Simulation summary

crystal, case, theory, remark, result
shorted capacitor of monoclinic (P21/c) ZrO2 (001) between Si-ended CoSi2(001) electrodes, "8 cation planes thick, clamped to the polar phase's lattice, twofold axis a along the polar phase's long axis, fluorite-type CoSi2 strained to fit the film, abrupt single-domain model", LDA on r²SCAN+rVV10 geometries, not checked against measurements, ΔE vs. the same capacitor with a polar film -17 meV per formula unit; part of the energy relative to the polar capacitor that comes from the two interfaces and the field 0.20 J/m²
(100)-oriented t-Hf0.5Zr0.5O2 (P42/nmc) between two tungsten (110) electrodes shorted together, "8 cation planes thick, ordered alloy, clamped to the polar phase's lattice, pseudocubic indices, fourfold axis in the plane along the polar phase's long axis, bcc W strained to fit the film, abrupt single-domain model", LDA on r²SCAN+rVV10 geometries, not checked against measurements, ΔE vs. the same capacitor with a polar film 52 meV per formula unit; part of the energy relative to the polar capacitor that comes from the two interfaces and the field -0.05 J/m²
a shorted capacitor of tetragonal (P42/nmc) Hf0.5Zr0.5O2 (100) between Ti-ended TiN(111) electrodes, "8 cation planes thick, ordered alloy, clamped to the polar phase's lattice, pseudocubic indices, fourfold axis in the plane along the polar phase's long axis, rock-salt TiN strained to fit the film, abrupt single-domain model", spin-polarized r²SCAN+rVV10 on geometries relaxed without spin, not checked against measurements; the reference film became distorted at an interface, ΔE vs. the same capacitor with a polar film 29 meV per formula unit
Ru(0001)/P21/c-ZrO2(001)/Ru(0001) heterostructure in short circuit, "8 cation planes thick, clamped to the polar phase's lattice, twofold axis a along the polar phase's long axis, hcp Ru strained to fit the film, abrupt single-domain model", LDA on r²SCAN+rVV10 geometries, not checked against measurements; the electrode is strained by up to 5.5%, ΔE vs. the same capacitor with a polar film -30 meV per formula unit; part of the energy relative to the polar capacitor that comes from the two interfaces and the field 0.07 J/m²